[harmonic transition-state theory on optB88-vdW//rev-vdW-DF2] the reaction CH3NCH* → CH2NCH* + H* on Si-terminated TaSi2(10-12) (remark: the same calculation in rev-vdW-DF2 missed its lab check on barriers; the surface itself rearranges): lg(k_rev/s⁻¹) at 300 °C, site-normalised, unit coverages = 1.6
[harmonic transition-state theory on r2SCAN+rVV10//rev-vdW-DF2] dissociation of adsorbed Mo(NH) into adsorbed MoN and H on Mo/N-terminated β-Mo₂N(001) (remark: the same calculation in rev-vdW-DF2 missed its lab check on barriers): lg(k_rev/s⁻¹) at 300 °C, site-normalised, unit coverages = 2.5
[harmonic transition-state theory on r2SCAN+rVV10//rev-vdW-DF2] the reaction H2* → 2 H* on Ru(0001) precovered with 2.0 tmm per nm², 1.02 nm² cell, tmm: trimethylenemethane (remark: the same calculation in rev-vdW-DF2 missed its lab check on clean surfaces' barriers): lg(k_rev/s⁻¹) at 300 °C, site-normalised, unit coverages = 6.2, log10 of the reactive uptake coefficient at 300 °C, excluding site blocking by the layer = 0.0
[harmonic transition-state theory on RPBE//rev-vdW-DF2] RhH(PF₃)* fragmentation step giving RhH* + PF₃* on an Rh(111) slab: lg(k_rev/s⁻¹) at 300 °C, site-normalised, unit coverages = 11.3
[harmonic transition-state theory on RPBE//rev-vdW-DF2] Si₃H₈* dissociation into SiH₃SiH₂* + SiH₃* on the silicon-terminated (210) surface of TiSi (b < c < a setting) (remark: it probably has a faster way to split): lg(k_rev/s⁻¹) at 300 °C, site-normalised, unit coverages = 6.1, log10 of the reactive sticking coefficient at 300 °C = -1.5
[harmonic transition-state theory on RPBE//rev-vdW-DF2] cleavage of hydrogen from surface-bound WO(OH)Cl₂, with WO₂Cl₂ and H both staying adsorbed, on tetragonal WSi₂(112) terminated by silicon: lg(k_rev/s⁻¹) at 300 °C, site-normalised, unit coverages = -2.2
[harmonic transition-state theory on rev-vdW-DF2] acac(ads) + CH₃OH(ads) → Hacac(ads) + CH₃O(ads) on Mo(110), Hacac: acetylacetone (enol), acac: acetylacetonate (remark: this method missed its lab check on barriers): lg(k_rev/s⁻¹) at 300 °C, site-normalised, unit coverages = 9.1
[harmonic transition-state theory on r2SCAN+rVV10//rev-vdW-DF2] surface reaction Co(CH₂CHCH)(CO)₃_ads → Co(CO)₃_ads + CH₂CHCH_ads at the Co/Si-terminated (100) surface of CoSi (remark: the same calculation in rev-vdW-DF2 missed its lab check on barriers; no saddle, as the path falls straight to the products; the slab's lower magnetic state isn't used): lg(k_rev/s⁻¹) at 300 °C, site-normalised, unit coverages = 4.4